RhPt₂Bi₄ in C2/m, #12, (001) face, 6.1 Å thick | MS1 (remark: doubtful: it includes the strain energy of another functional's geometry) | surface energy 0.91 J/m²
Tl₂MnSnCl₆ in R3̄, #148, (112̄0) face, 14.8 Å thick | HSE06 (remark: not the ground state) | surface energy 0.07 J/m²
RbTlZn₂Sb₂ in P3̄m1, #164, (112̄0) face, 9.0 Å thick | MS-B86bl (remark: doubtful: it includes the strain energy of another functional's geometry) | surface energy 0.31 J/m²
VAlO₃ in P2₁/m, #11, (001) face, 14.0 Å thick | HSE06 (remark: not the ground state) | surface energy 0.58 J/m²
B2 iron monosilicide, (110) face, 5.8 Å thick | PBEsol | surface energy 2.15 J/m²
Y₄RhNi in C2/c, #15, (001) face, 10.1 Å thick | r2SCAN+rVV10 | surface energy 1.23 J/m²
MnFeAl2 in I-4m2, (100) surface, 7.2 Å film | PBEsol | surface energy 2.21 J/m²
BiInS3 in Pnma, (001) surface, 6.5 Å film | SG4 (remark: doubtful: it includes the strain energy of another functional's geometry) | surface energy 0.10 J/m²
RbCdIrCl₆ in P312, #149, (112̄0) face, 6.5 Å thick | MACE-MPA-0+D3(BJ) (machine-learned potential) | surface energy 0.39 J/m²
IrIn₃ in Pnma, #62, (010) face, 8.3 Å thick | PET-MAD-S 1.6 (machine-learned potential) | surface energy 0.92 J/m²
LaAuSn in P63mc, (11-20) surface, 7.1 Å film | SevenNet-l3i5 (machine-learned potential) | surface energy 0.73 J/m²
SnSi3C2Ge2 in Fmm2, (110) surface, 7.4 Å film | LDA (remark: doubtful: it includes the strain energy of another functional's geometry) | surface energy 1.22 J/m²